DFT results

Calculations on CaMgGe4O10 [No. 26] with DFT-PBEsol yield an energy of mixing from CaGe2O5 and MgGe2O5 in the Pbam structure of 7.061 meV/atom.